First-principles data

| Formula | Case | Theory | Remark | Result |
|---|---|---|---|---|
| lutetium–iridium neutral-atom pair in isolation | lowest electronic state found, head-on collision, by centre-of-mass energy | scalar-relativistic ωB97M-V | not checked against measurements; lacks spin-orbit coupling, which matters here | r<sub>min</sub> at 1 eV 1.754 Å; r<sub>min</sub> at 3 eV 1.700 Å; r<sub>min</sub> at 10 eV 1.582 Å; r<sub>min</sub> at 30 eV 1.415 Å; r<sub>min</sub> at 100 eV 1.191 Å |
| helium–hafnium neutral-atom pair in isolation | lowest electronic state found, head-on collision, by centre-of-mass energy | scalar-relativistic LDA | not checked against measurements; lacks spin-orbit coupling, which matters here | r<sub>min</sub> at 1 eV 1.599 Å; r<sub>min</sub> at 3 eV 1.396 Å; r<sub>min</sub> at 10 eV 1.155 Å; r<sub>min</sub> at 30 eV 0.915 Å; r<sub>min</sub> at 100 eV 0.660 Å |
| rhodium–xenon neutral-atom pair in isolation | lowest electronic state found, head-on collision, by centre-of-mass energy | scalar-relativistic MP2 | not checked against measurements | r<sub>min</sub> at 1000 eV 0.720 Å; r<sub>min</sub> at 3000 eV 0.520 Å |
| carbon–xenon neutral-atom pair in isolation | lowest electronic state found, head-on collision, by centre-of-mass energy | scalar-relativistic MP2 | not checked against measurements | r<sub>min</sub> at 1 eV 1.932 Å; r<sub>min</sub> at 3 eV 1.704 Å; r<sub>min</sub> at 10 eV 1.443 Å; r<sub>min</sub> at 30 eV 1.200 Å; r<sub>min</sub> at 100 eV 0.920 Å; r<sub>min</sub> at 300 eV 0.663 Å |